* Ba3Zn4Si4 (Immm), neutral Zn interstitial, 33-atom cell: r2SCAN+D3(BJ) D(E) averaged from about 0.4 eV below to about 0.4 eV above EF 0.269 states/eV per atom
* 1T-TiS2 (P-3m1), Mo substituting for Ti, 1 in 9: rVV10 (remark: doubtful: the moment doesn't fit the electron count, so bands are partly filled on this k-mesh) D(E) averaged from about 0.4 eV below to about 0.4 eV above EF 0.362 states/eV per atom, degree of spin polarisation around EF 12.65 %, net spin magnetization integrated over the cell 1.369 μB, largest atomic spin magnetic moment 0.745 μB
* LaRh2B2N (I4/mmm), neutral B-on-Rh antisite, 30-atom cell: GGA-PBEsol D(E) averaged from about 0.4 eV below to about 0.4 eV above EF 0.253 states/eV per atom
* SnSi7C2 (Cm), neutral Si vacancy (site 4 of 7), 30-atom cell: GFN1-xTB (tight binding) D(E) averaged from about 0.4 eV below to about 0.4 eV above EF 0.238 states/eV per atom
* La6GeTe3S2 (C2/m, #12), I(Te) (site 2 of 2), 1 out of 9: HSE D(E) averaged from about 0.4 eV below to about 0.4 eV above EF 0.357 states/eV per atom
* TaSn3S4Se4 (P2/m), neutral Se vacancy (next to 1 Sn and 2 Ta), 24-atom cell: r2SCAN+D3(BJ) D(E) averaged from about 0.4 eV below to about 0.4 eV above EF 0.185 states/eV per atom
* W2Nb3TaC3 (P3m1, #156), W(Nb)⁰ (site 3 of 3), 36-atom supercell: r2SCAN+SOC D(E) averaged from about 0.4 eV below to about 0.4 eV above EF 0.364 states/eV per atom
* PdNbTe2 (P21/c, #14): r2SCAN+D3(BJ) D(E) averaged from about 0.4 eV below to about 0.4 eV above EF 0.441 states/eV per atom
* Nb4GaC3 (P63/mmc), Hf substituting for Nb (3-fold site), 12.5% Hf: GGA-PBEsol D(E) averaged from about 0.4 eV below to about 0.4 eV above EF 0.259 states/eV per atom
* Pd8TeS (P-4): GGA-PBEsol D(E) averaged from about 0.4 eV below to about 0.4 eV above EF 0.525 states/eV per atom, isotropic shear modulus μ (Hill approximation) 42.66 GPa, Young's modulus (Voigt–Reuss–Hill average) 118.0 GPa, largest normal-mode wavenumber at the simulation cell's Brillouin-zone center 290.1 cm^-1, mixing energy relative to Pd4S and Pd4Te in the P-421c structure 2.312 meV per atom, isotropic Poisson ratio (VRH) 0.382
* Nb2TiC2 (C2/c, #15), Zr(Ti), 1 out of 6: r²SCAN D(E) averaged from about 0.4 eV below to about 0.4 eV above EF 0.488 states/eV per atom
* Ga3Zn4AgSr2 (P-4m2, #115), Zn(i)⁰, 30-atom supercell: r²SCAN D(E) averaged from about 0.4 eV below to about 0.4 eV above EF 0.384 states/eV per atom
* PdPtMg2 (Cmmm, #65), Ni(Pt), 1 out of 8: GGA-PBEsol D(E) averaged from about 0.4 eV below to about 0.4 eV above EF 0.251 states/eV per atom
* Fe3RuY2 (P63/mmc, #194): r²SCAN D(E) averaged from about 0.4 eV below to about 0.4 eV above EF 0.759 states/eV per atom, degree of spin polarisation around EF -40.84 %, largest atomic spin magnetic moment 2.528 μB
* Al3Cu2Ba (P6/mmm, #191): HSE D(E) averaged from about 0.4 eV below to about 0.4 eV above EF 0.290 states/eV per atom
* ZnCu3Ca2Ge4 (P-4m2, #115), V(Ge)⁰ (site 3 of 3), 30-atom supercell: HISS D(E) averaged from about 0.4 eV below to about 0.4 eV above EF 0.317 states/eV per atom
* In3Fe2Hf3 (P31m, #157), Sn(In), 1 out of 9: TM D(E) averaged from about 0.4 eV below to about 0.4 eV above EF 0.739 states/eV per atom
* WNi12Zn3 (P4/mmm): PBEsol+SOC D(E) averaged from about 0.4 eV below to about 0.4 eV above EF 1.010 states/eV per atom, largest atomic spin magnetic moment 0.396 μB, largest absolute orbital contribution to an atom's magnetic moment 0.037 μB
* V2PtSe6 (C2/m, #12): r²SCAN D(E) averaged from about 0.4 eV below to about 0.4 eV above EF 0.404 states/eV per atom, degree of spin polarisation around EF 56.10 %, largest atomic spin magnetic moment 1.358 μB
* AgMg2GeTe4 (I-42m, #121), Sb(Ge), 1 out of 5: MVS D(E) averaged from about 0.4 eV below to about 0.4 eV above EF 0.255 states/eV per atom
* Co3IrZr2 (R-3m, #166), V(Ir)⁰, 24-atom supercell: vdW-DF-cx D(E) averaged from about 0.4 eV below to about 0.4 eV above EF 1.261 states/eV per atom, net spin magnetization integrated over the cell 0.028 μB, largest atomic spin magnetic moment 0.006 μB
* L12 AuCu3 (Pm-3m), Ti substituting for Au, 1 in 8: GGA-PBEsol D(E) averaged from about 0.4 eV below to about 0.4 eV above EF 0.374 states/eV per atom
* D022 tantalum trialuminide (I4/mmm, #139), Mn(Ta), x_Mn = 20%: LDA D(E) averaged from about 0.4 eV below to about 0.4 eV above EF 0.240 states/eV per atom, degree of spin polarisation around EF 4.66 %, net spin magnetization integrated over the cell 1.957 μB, largest atomic spin magnetic moment 1.969 μB
* ZnCu3 (C2/m, #12): HSEsol D(E) averaged from about 0.4 eV below to about 0.4 eV above EF 0.209 states/eV per atom
* Sr8Sb5Te (I-4, #82): r2SCAN+SOC D(E) averaged from about 0.4 eV below to about 0.4 eV above EF 0.510 states/eV per atom
* CaNiAl (Pbcm): LDA D(E) averaged from about 0.4 eV below to about 0.4 eV above EF 0.539 states/eV per atom
* AlCoHf (P31m, #157), Hf(Al)⁰, 27-atom supercell: HSE D(E) averaged from about 0.4 eV below to about 0.4 eV above EF 0.472 states/eV per atom
* Al2Cu3Ti (P63/mmc, #194): BEEF-vdW D(E) averaged from about 0.4 eV below to about 0.4 eV above EF 0.478 states/eV per atom
* CuRh2Si (Fm-3m, #225): SG4 D(E) averaged from about 0.4 eV below to about 0.4 eV above EF 0.469 states/eV per atom
* Al19MgMo4 (C2, #5), long dopant–dopant distance: r²SCAN D(E) averaged from about 0.4 eV below to about 0.4 eV above EF 0.211 states/eV per atom, defect–defect interaction energy (negative if attractive) 0.096 eV
* La6IrTe2 (P31m): GGA-PBEsol D(E) averaged from about 0.4 eV below to about 0.4 eV above EF 0.994 states/eV per atom
* Ni3PtGeSi3 (R3, #146), V(Ge)⁰, 32-atom supercell: GGA-PBEsol D(E) averaged from about 0.4 eV below to about 0.4 eV above EF 0.364 states/eV per atom